Simulation summary

At the r2SCAN level, an O atom (bonded to 1 In, 2 Ga and 1 Zn; 2.71 Å from the defect) at interstitial H (charge +1; as a hydroxyl; nearest metals Ga at 2.4 Å, Zn at 2.4 Å, Ga at 2.6 Å, In at 2.9 Å and Ga at 3.1 Å) in In-Ga-Zn oxide (amorphous, 1:3:6 metal atomic ratio) (remark: not checked against measurements; a learned potential made the glass; without the cell's charged background, about 0.2 eV higher per unit of positive charge; with the core hole its sign may differ) shows a ΔE<sub>B</sub>(O 1s, initial state) with respect to the pristine-film O average of 0.51 eV and a ΔE<sub>B</sub>(O 1s, initial state) with respect to the same site in the defect-free cell of 0.21 eV.
According to HISS, As<sub>Si</sub>-V<sub>C</sub> in 4H-SiC (at h-C and h-Si lattice sites, total magnetization 0 μB for q = +1 and 1 μB for q = 0) (remark: the carrier changes its orbital on the way; such barriers missed their lab check, and real ones can be far lower) has an activation barrier for capture of an electron at charge +1, Marcus model of 0.20 eV and a Marcus barrier height for hole trapping at the defect with charge 0 of 1.19 eV.
At the r2SCAN on r2SCAN+rVV10 geometries level, a C atom (bonded to 2 H, and to 2 Si of the surface) of intact adsorbed CH2 on Si(100)-(2×1) with two H atoms per dimer, one at each end (surface coverage 0.85 nm⁻²) (remark: at best metastable, as a reacted form is lower; a bond of the surface opens) shows an initial-state Bader charge of C (no core hole) of -1.17 e, a final-state partial charge on C from Bader analysis, including the charge of the core hole of -1.62 e and a Bader electron gain ΔN of the adsorbate in response to core ionization (overestimates the transferred charge) of 0.53.
According to B2GP-PLYP-D3(BJ)//ωB97X-D3(BJ), the gas-phase dissociative electron attachment e⁻ + Mo(NtBu)(NMe2) → Mo(NtBu)⁻ + NMe2 (remark: not checked against measurements; spin-contaminated) has a 0 K thermochemical limit for the reaction of 3.05 eV.
At the r2SCAN level, HfO<sub>2</sub>:Co (Pca2₁, 9.38% cation-site substitution, 4.69% of O sites vacant for charge balance) (unstressed, one Hf<sub>29</sub>Co<sub>3</sub>O<sub>61</sub> special quasi-random structure, single-domain, long axis labelled 1, positive 3 along the polarization relative to the fluorite parent phase) (remark: not checked against measurements) shows an elastic stiffness coefficient c44 (Voigt notation) of 69 GPa, an elastic stiffness coefficient c55 (Voigt notation) of 67 GPa and an elastic stiffness coefficient c66 (Voigt notation) of 96 GPa.
At the HSE06 on r2SCAN geometries level, an In atom (bonded to 5 O; 3.45 Å from the defect) at an O vacancy holding one H (charge -1; as H on metal; the missing O was bonded to 4 In; nearest metals In at 1.8 Å, In at 2.0 Å, In at 2.6 Å, In at 2.8 Å and In at 3.4 Å) in In-Ga-Zn oxide (amorphous, 4:1:1 metal atomic ratio) (remark: such values missed their lab check, which had only other elements; a learned potential made the glass; it may ionize in a larger cell; metals trap two of the electrons, and in HSE06 such forms are almost never as stable as charge +1) shows a ¹¹⁵In NMR quadrupolar coupling parameter C_Q of 300 MHz.
At the r2SCAN+rVV10 level, fluorinated monoclinic HfO<sub>2</sub>(001), with 7.6 bridging F per nm², after adsorbing 7.6 HF per nm² (surface area of 1.05 nm² per cell) (remark: a rebuilt layer, which a real surface needn't reach; from a provisional projection; the starting surface has a lower form) shows a mean ICOHP of the intact O–Hf back bonds before modification, for surface O bonded to 2 H of the added atoms of -7.05 eV and a ⟨ICOHP⟩ of intact O–Hf backbonds, after modification, surface O with 2 added H of -3.02 eV.
At the PBEsol ΔSCF on r2SCAN geometries level, C<sub>Al</sub>-Ga<sub>Al</sub> in alpha-Al<sub>2</sub>O<sub>3</sub> (space group R-3c, rhombohedral) (charge +1, atom: O with 1 C at 1.30 Å and 1 Al at 2.00 Å, 1.3 Å from the defect) (remark: such values missed their lab check) shows an O 1s binding energy shift with respect to the pristine bulk of 2.62 eV.
At the ωB97M-V//ωB97X-D3(BJ) level, the gas-phase dissociation Sb(OMe)2⁻ → Sb(OMe) + OCH3⁻ (remark: not checked against measurements) shows a dissociation energy at 0 K of 2.57 eV.
At the r2SCAN level, an O atom (bonded to 4 In; 3.18 Å from the defect) at interstitial H (charge -1; as a hydroxyl; nearest metals In at 2.4 Å, In at 2.5 Å, In at 2.6 Å, In at 2.9 Å and In at 3.1 Å) in amorphous In-Ga-Zn oxide (In:Ga:Zn = 10:1:1) (remark: not checked against measurements; a learned potential made the glass; it may ionize in a larger cell; metals trap two of the electrons, and in HSE06 such forms are almost never as stable as charge +1; without the cell's charged background, about 0.2 eV higher per unit of positive charge; with the core hole its sign may differ) shows a ΔE<sub>B</sub>(O 1s, initial state) with respect to the pristine-film O average of 0.43 eV and a ΔE<sub>B</sub>(O 1s, initial state) with respect to the same site in the defect-free cell of -0.17 eV.
At the PBEsol level, Hf–Si vacancy pair in orthorhombic HfSi<sub>2</sub> (space group Cmcm, orthorhombic) (remark: the same calculation in r2SCAN missed its lab check on diffusion in compounds; a lower path may exist) shows a migration barrier along the a axis of 2.26 eV, an activation energy for diffusion along a (formation + migration), stoichiometric crystal at 300 °C of 4.24 eV, a migration energy E<sub>m</sub> (∥ c) of 2.10 eV and an activation energy for diffusion along c (formation + migration), stoichiometric crystal at 300 °C of 4.09 eV.
At the harmonic transition-state theory on RPBE//rev-vdW-DF2 level, CHCHCHCCCHO(ads) → CCHCHCCCHO(ads) + H(ads) on the Rh(211) surface shows a log10(k<sub>f</sub>/s⁻¹) at 200 °C of 9.1, a log10(k<sub>f</sub>/s⁻¹) at 300 °C of 9.8, a log10(k<sub>f</sub>/s⁻¹) at 400 °C of 10.3 and a log10 of the reverse rate coefficient in s⁻¹ per surface site at 300 °C, for unit coverages of the reacting species of 5.6.
According to r2SCAN-D4//ωB97X-D3(BJ), the ligand redistribution MoOF<sub>4</sub>(g) + SiH<sub>2</sub>Cl<sub>2</sub>(g) → MoH(O)F<sub>3</sub>(g) + SiHCl<sub>2</sub>F(g) (remark: not checked against measurements) has a reaction enthalpy ΔH<sub>r</sub> (298 K) of -16.8 kJ/mol.
At the r2SCAN+rVV10 level, a surface Ti atom (bonded to H and 8 Si; 0.1 Å below the adsorbate-free surface's top heavy atom) beside intact adsorbed acetone on bare C54-TiSi2(001) (coverage 0.64 per nm²) (remark: the thin slab distorts; the surface is metastable, as it has a lower form) shows a r(Ti-H) of 2.15 Å, a minimum Ti–Si bond length of 2.51 Å and a max. Ti-Si bond distance of 2.98 Å.
At the HSE06 on r2SCAN geometries level, an O atom (bonded to 3 Zn; 1.80 Å from the defect) at interstitial H (charge -1; as a hydroxyl; nearest metals Zn at 2.4 Å, Zn at 2.4 Å, Zn at 2.6 Å, Zn at 2.6 Å and Zn at 3.3 Å) in a-Ga-Zn-O (cation ratio Ga:Zn = 1:5) (remark: such values missed their lab check; a learned potential made the glass; it may ionize in a larger cell; metals trap two of the electrons, and in HSE06 such forms are almost never as stable as charge +1; includes a lasting rearrangement of the glass) shows a ¹⁷O quadrupole coupling C_Q (eQV_zz/h) of 4.46 MHz.
At the RPA+rSE@PBEsol//r2SCAN+rVV10 level, dried amorphous SiO2 with strained, exposed Si sites, 1.4 free OH/nm² and adsorbed AlCl3 (adsorbed without dissociation, 0.69/nm²) (remark: not checked against measurements; one small patch, and a learned potential made the glass; counts from the monomer, though the vapour can be largely dimers; the surface is metastable, as it has a lower form; at best metastable, as a reacted form is lower in r2SCAN+rVV10) shows an adsorption energy (negative if bound) of -1.49 eV.
At the r2SCAN on rescaled PBEsol geometries level, cleavage fracture on a (0001) plane decorated with Mg_Co substitutional defects in hexagonal Co (space group P6<sub>3</sub>/mmc, hexagonal) (Γ_Mg = 4.78 nm⁻² (1 per 4 primitive 2D cells), cell charge q = 0, cleaved between atomic planes spaced by 1.98 Å) (remark: not checked against measurements) shows a W<sub>sep</sub>(with Mg) − W<sub>sep</sub>(pure) per Mg atom for rigid cleavage of -0.65 eV, a maximum traction under rigid separation (estimated at the PBEsol peak-traction opening) of 30.7 GPa and an estimated change in peak cohesive stress (σ<sub>max</sub> − σ<sub>max</sub>,pure)/σ<sub>max</sub>,pure at the PBEsol peak-traction opening of -11.5 %.
According to r2SCAN+rVV10, a neutral S atom on Si's site in H-passivated Si(001)-(2×1) (A = 2.36 nm² per surface cell) (remark: this method missed its lab check; the dopant has lost some of that site's bonds) has an E<sub>seg</sub>(9→2), negative = favourable of -0.23 eV.
According to harmonic transition-state theory on r2SCAN+rVV10//rev-vdW-DF2, the reaction SiHN(CH3)2* → N(CH3)2* + SiH* on Si-terminated Mo3Si(110) (remark: the same calculation in rev-vdW-DF2 missed its lab check on barriers) has a log10(k<sub>f</sub>/s⁻¹) at 200 °C of 9.1, a log10(k<sub>f</sub>/s⁻¹) at 300 °C of 10.0, a log10(k<sub>f</sub>/s⁻¹) at 400 °C of 10.6 and a log10 of the reverse rate coefficient in s⁻¹ per surface site at 300 °C, for unit coverages of the reacting species of 10.5.
According to harmonic transition-state theory on r2SCAN+rVV10//rev-vdW-DF2, NiSi(111), Ni/Si-terminated: CCCC* → 2 C2* (remark: the same calculation in rev-vdW-DF2 missed its lab check on barriers; the saddle has no imaginary mode on a rigid slab) has a log10(k<sub>f</sub>/s⁻¹) at 200 °C of -2.6, a log10(k<sub>f</sub>/s⁻¹) at 300 °C of 0.3, a log10(k<sub>f</sub>/s⁻¹) at 400 °C of 2.3 and a log10 of the reverse rate coefficient in s⁻¹ per surface site at 300 °C, for unit coverages of the reacting species of -2.5.
According to rev-vdW-DF2, an ordered monolayer of the amine C4H11N (R-NH2 → RNH2*, R = butyl) on adsorbate-free Cu(111) surface (surface density 4.55 molecules per nm², 1 in each cell) (remark: this kind of calculation missed its lab check; such tilts were far too large) has a tilt angle of the tails relative to the surface normal of 26 deg.
According to ωB97M-V//ωB97X-D3(BJ), gaseous C2F3Br (name: bromotrifluoroethylene) has an energy change on structural relaxation of the cation after vertical ionization of -0.42 eV.
At the optB88-vdW//rev-vdW-DF2 level, the reaction Ru(C6H6)(chd)(g) + 3 CH3OH(g) → Ru(s) + 2 cyclo[CH2CH2CH2CH2CHCH](g) + 3 HCHO(g) (chd: 1,3-cyclohexadiene) (remark: this method missed its lab check, putting depositions too far uphill) shows an E<sub>elec</sub>(products) − E<sub>elec</sub>(reactants) of 0.03 eV, a ΔG at 200 °C with each gas at 1 bar of -0.81 eV, a ΔG at 300 °C with each gas at 1 bar of -0.94 eV and a ΔG at 400 °C with each gas at 1 bar of -1.07 eV.
At the B2GP-PLYP-D3(BJ)//ωB97X-D3(BJ) level, gaseous SI (name: sulfur monoiodide) (remark: not checked against measurements) shows an IP_vert of 8.95 eV, a VEA of 2.36 eV, an adiabatic electron affinity E<sub>ea</sub> of 2.47 eV and a vertical detachment energy of the anion of 2.50 eV.